methyl-terminated amorphous SiO2 with residual OH (2.8 Si-CH3 and 1.4 OH per nm²), a model of SiOCH, reaction O-H* + Ir(acac)3 → O-Ir(acac)2* + Hacac (Ir(acac)3 = tris(acetylacetonato)iridium) at a full inhibitor layer of (dimethylamino)trimethylsilane (bound by SiMe3(NMe2) + H* → SiC3H9* + C2H7N; 0.7 per nm²), 1.45 nm² cell, gas at 10 Pa by transition-state theory on optB88-vdW//r2SCAN+rVV10 (remark: not checked against measurements; crowded by its periodic images; one patch of a glass that a learned potential made; the slab may have a lower form; with estimated vibrations) -> log10 of the net rate per site in s⁻¹ at 250 °C, for this reaction in the absence of competing ones -18.2, log10 of the net rate per site in s⁻¹ at 350 °C, for this reaction in the absence of competing ones -15.0
bare W(110) surface, reaction Si2Cl6 → Si(SiCl3)Cl2* + Cl* at a full inhibitor layer of aniline (bound by aniline → C6H6N* + ½ H2; 2.7 per nm²), less one molecule per cell,, 1.48 nm² cell, gas at 10 Pa by transition-state theory on r2SCAN+rVV10 (remark: not checked against measurements; other bonds change too; with estimated vibrations) -> log10 of the net rate per site in s⁻¹ at 250 °C, for this reaction in the absence of competing ones 4.1, log10 of the net rate per site in s⁻¹ at 400 °C, for this reaction in the absence of competing ones 4.1, log10 of the net rate per site in s⁻¹ at 550 °C, for this reaction in the absence of competing ones 4.0
bare Ru(0001) surface, reaction imidazole → C3H3N2* + H* (by C-H scission), 1.01 nm² cell, gas at 10 Pa by transition-state theory on optB88-vdW//r2SCAN+rVV10 (remark: r2SCAN+rVV10 missed its lab check on sticking probabilities; a lower path may exist; assumes that the H is carried off) -> log10 of the net rate per site in s⁻¹ at 150 °C, for this reaction in the absence of competing ones 4.5, log10 of the net rate per site in s⁻¹ at 250 °C, for this reaction in the absence of competing ones 4.4, log10 of the net rate per site in s⁻¹ at 350 °C, for this reaction in the absence of competing ones 4.4, log10 of the net rate per site in s⁻¹ at 450 °C, for this reaction in the absence of competing ones 4.4
OH-terminated amorphous HfO2 (6.7 OH nm⁻²), reaction [C5H7O2]* + Hf(MeCp)2Me2 → Me* + [C5H7O2]Hf(MeCp)2Me* (Hf(MeCp)2Me2 = dimethylbis(methylcyclopentadienyl)hafnium) at a full inhibitor layer of acetylacetone (enol) (bound by Hacac + OH* → C5H7O2* + H2O; 3.3 per nm²), less one molecule per cell,, 1.19 nm² cell, gas at 10 Pa by transition-state theory on rev-vdW-DF2//r2SCAN+rVV10 (remark: not checked against measurements; an unconfirmed saddle; one patch of a glass that a learned potential made; the product can fall back, so it assumes a further step that takes 1 s; with estimated vibrations) -> log10 of the net rate per site in s⁻¹ at 150 °C, for this reaction in the absence of competing ones -22.4, log10 of the net rate per site in s⁻¹ at 250 °C, for this reaction in the absence of competing ones -21.0, log10 of the net rate per site in s⁻¹ at 350 °C, for this reaction in the absence of competing ones -20.3